We ran HSE on NaHS (P2_1/m, #11) and found that its theoretical direct band gap is 4.345 eV.